Q: What does LDA give for the (100) surface plane of tetragonal SrMgPd2Ga [I-4m2, tetragonal] (slab thickness = 8.4 Å) (remark: doubtful)?
A: The electronic DOS in a window of about ±0.2 eV centered on the Fermi energy is 0.518 states/eV per atom.

Q: What does r2SCAN give for Bi incorporated on the In sublattice in InN (1 out of 18)?
A: The cell length a is 3.566 angstrom, the c is 5.773 angstrom, the ⟨dNN⟩ (dopant site, 4-fold coordination) is 2.315 angstrom and the relative change in volume per atom is 1.616 %.

Task: estimate the LDA result for Si substituting for Sb in Pt5SnSb [P4/mmm] (1 in 4).
Answer: substitutional energy -1.08 eV

Task: estimate the r2SCAN result for a neutral Te interstitial in rhombohedral BeHg6Te7 [R3, rhombohedral] (vs. pure elements, 28 atoms/cell).
Answer: defect formation energy 1.40 eV

Task: estimate the r2SCAN result for trigonal NbW4Mo [P3m1, trigonal].
Answer: cell length a 4.508 angstrom, c 5.503 angstrom, theoretical density 15.85 g cm⁻³, mean NN distance 2.742 angstrom and separation of the closest pair of atoms 2.736 angstrom

Task: estimate the MS0 result for Ta substituting for Y in YAl [Pm-3m] (1 in 16).
Answer: electronic DOS in a window of about ±0.4 eV centered on the Fermi energy 0.495 states/eV per atom

Q: What does r2SCAN give for the (110) surface of FePt2Zn [P4/mmm] (5.9 Å film)?
A: The surface energy γ is 2.01 J m-2.

Task: estimate the r2SCAN result for Sb incorporated on the As sublattice (site 1 of 2) in tetragonal Sc8GeAs5 [I-4, tetragonal] (1 out of 10).
Answer: substitutional energy 1.06 eV

Q: What does PBEsol give for the (11-20) surface of Mg4RhPd2Au [R-3m] (4.5 Å film)?
A: The work function Φ is 3.83 eV.

Q: What does PBEsol give for Pd2Te3 [C2/m]?
A: The electronic DOS in a window of about ±0.4 eV centered on the Fermi energy is 0.429 states/eV per atom.

Task: estimate the HSE12s result for Ga incorporated on the Pt sublattice in tetragonal Pt2NiAl3 [P-4m2, tetragonal] (1 out of 8).
Answer: electronic DOS in a window of about ±0.4 eV centered on the Fermi energy 0.379 states/eV per atom

Task: estimate the HSE06 result for Al incorporated on the Si sublattice in Mn5Si3-type Y5Si3 (1 out of 12).
Answer: substitutional energy 1.19 eV